Simulation summary

* bixbyite In2O3 in Ia-3, Ga on In's site next to Zn on In's site, charge 0, spin 1/2, on the In site with 6 O at a mean 2.18 Å and the In site with 6 O at a mean 2.19 Å, about C1 symmetry, nucleus: In with 6 O at 2.13 to 2.31 Å, 2.31 Å from the atom with the most spin: DD-PBE0 on HSE06 geometries (remark: a lower, rearranged state exists; the isotropic part lacks core polarization) ¹¹⁵In isotropic hyperfine constant -48.1 MHz, ¹¹⁵In dipolar hyperfine coupling T (A∥ = A_iso + 2T) -2.28 MHz
* ZB indium monophosphide, defect pair of a N dopant on a P site and a H interstitial (N_{P}–H_{i}), charge 0, spin 1/2, about C3v symmetry, nucleus: In with 1 H at 2.32 Å and 3 P at 2.55 Å, with the most spin: hybrid DFT (HSE06) (remark: the isotropic part lacks core polarization) ¹¹⁵In isotropic hyperfine constant 2134 MHz, ¹¹⁵In dipolar hyperfine coupling T (A∥ = A_iso + 2T) 135 MHz